DFT results

* CoPt7 in Fm-3m, +2% biaxial strain in the (001) plane, other dimensions held: r2SCAN meta-GGA (remark: doubtful) density of states N(E) averaged over approximately E_F ± 0.2 eV 0.989 states/eV per atom